Formula; Space group; Case; Method; Result
InGeP; P63mc, #186; -; WC; density of states within about 0.2 eV of the Fermi energy 0.427 states/eV per atom
WCrP8; C2, #5; -; MS-PBEl; density of states within about 0.2 eV of the Fermi energy 0.116 states/eV per atom
LaPd3B; Pm-3m; -; TASK; density of states within about 0.2 eV of the Fermi energy 0.714 states/eV per atom
Pb2Sn2AsSb3; C2/m; -; DFT (LDA); density of states within about 0.2 eV of the Fermi energy 0.612 states/eV per atom
Pt4Nb3; I4/mmm, #139; -; BLYP; density of states within about 0.2 eV of the Fermi energy 0.659 states/eV per atom
CdRh7; Fm-3m, #225; -; r²SCAN+SOC; density of states within about 0.2 eV of the Fermi energy 1.137 states/eV per atom
NbMo; Cmmm; -; AM05; "density of states within about 0.2 eV of the Fermi energy 0.633 states/eV per atom; average v_F 7.450 10⁵ m/s"
Zr3W2N5; P-6m2, #187; -; SCAN; density of states within about 0.2 eV of the Fermi energy 0.246 states/eV per atom
GaAu2Mg; Fm-3m, #225; on the lattice of MgAu2Al; hybrid DFT (HSE06); density of states within about 0.2 eV of the Fermi energy 0.216 states/eV per atom
rock-salt TaC; Fm-3m; -0.8% uniaxial strain along [110]; BLYP; "density of states within about 0.2 eV of the Fermi energy 0.333 states/eV per atom; average v_F 9.114 10⁵ m/s; E_strain 1.148 meV atom⁻¹; uniaxial stress (tension positive) -3.922 GPa"
Al6CoGe2; P-6, #174; -3% uniaxial strain along [11-20]; DFT (LDA); density of states within about 0.2 eV of the Fermi energy 0.344 states/eV per atom
InNiSb; F-43m; -; MS2; "density of states within about 0.2 eV of the Fermi energy 0.350 states/eV per atom; average v_F 7.125 10⁵ m/s"
L10 RhTi; -; -; WC; "density of states within about 0.2 eV of the Fermi energy 1.288 states/eV per atom; average v_F 3.547 10⁵ m/s"
Sn4Cu2Ni; R-3m, #166; -; DFT (PBEsol); density of states within about 0.2 eV of the Fermi energy 0.395 states/eV per atom
SnAu6Sr2; Fm-3m, #225; -; DFT (r2SCAN); density of states within about 0.2 eV of the Fermi energy 0.348 states/eV per atom
Ag5MgSr; I-4m2, #119; +1% biaxial strain in the (001) plane; AM05; density of states within about 0.2 eV of the Fermi energy 0.387 states/eV per atom
NbBaS3; Pm-3m, #221; -; hybrid DFT (HSE06); density of states within about 0.2 eV of the Fermi energy 0.229 states/eV per atom
TaWSiGe3; C2, #5; -; optB86b-vdW; density of states within about 0.2 eV of the Fermi energy 0.439 states/eV per atom
PtRh2Mo; Pmm2, #25; +2.25% uniaxial strain along [010], other dimensions held; DFT (r2SCAN); "density of states within about 0.2 eV of the Fermi energy 1.067 states/eV per atom; average v_F 3.612 10⁵ m/s; E_strain 10.64 meV atom⁻¹; uniaxial stress (tension positive) 10.29 GPa"
PtPu; Pm-3m, #221; -; hybrid DFT (HSE06); "density of states within about 0.2 eV of the Fermi energy 0.965 states/eV per atom; spin polarization around the Fermi energy 72.55 %; largest local magnetic moment (spin contribution) 5.136 μB"
Sc3S4; C2/m, #12; -0.75% biaxial strain in the (010) plane; DFT (PBEsol); "density of states within about 0.2 eV of the Fermi energy 0.278 states/eV per atom; E_strain 1.192 meV atom⁻¹; average in-plane normal stress (+ tensile, − compressive) -1.188 GPa"
Pd4Pt3Co; C2/m, #12; -; hybrid DFT (HSE06); "density of states within about 0.2 eV of the Fermi energy 0.530 states/eV per atom; spin polarization around the Fermi energy -44.49 %; largest local magnetic moment (spin contribution) 2.499 μB"
simple cubic silicon; -; +2.25% biaxial strain in the (001) plane; DFT (r2SCAN); "density of states within about 0.2 eV of the Fermi energy 0.410 states/eV per atom; average v_F 13.41 10⁵ m/s"
Mg2Pt4B; Cmmm; -1% biaxial strain in the (001) plane; DFT (PBEsol); "density of states within about 0.2 eV of the Fermi energy 0.297 states/eV per atom; E_strain 3.520 meV atom⁻¹; average in-plane normal stress (+ tensile, − compressive) -3.921 GPa"